First-principles data

- NiCo2S4 (I41/amd), nickel-site antimony, site fraction 1/4: DFT (PBEsol) cell length a 6.619 Å, lattice parameter c 9.386 Å, average distance from the dopant site to its 4 nearest neighbors 2.464 Å, volume change per atom 5.819 %
- ordered Ge0.5Si0.5SSe (C2): DFT (LDA) cell length a 7.751 Å, lattice parameter b 9.156 Å, lattice parameter c 5.416 Å
- ordered Si0.5Ge0.25Sn0.25 (Pmma), tin-site arsenic, 12.5% As doping: DFT (LDA) cell length a 4.002 Å, lattice parameter b 4.034 Å, lattice parameter c 11.44 Å, average distance from the dopant site to its 4 nearest neighbors 2.562 Å, volume change per atom -0.901 %
- ordered Mg0.5Cd0.25Zn0.25O (Cm), magnesium-site lanthanum (site 2 of 2), site fraction 1/8: DFT (PBE) cell length a 12.37 Å, lattice parameter b 3.436 Å, lattice parameter c 5.977 Å, average distance from the dopant site to its 4 nearest neighbors 2.287 Å, volume change per atom 4.335 %